First-principles data

We ran r2SCAN+rVV10 on a (110) slab of half-Heusler SnNiTh (without spin polarization) and found that its specific surface energy is 1.68 J m⁻².
We ran r2SCAN+rVV10 on a (0001) slab of Cd₂OBr₂ (P3̄m1) and found that its specific surface energy is 0.13 J m⁻².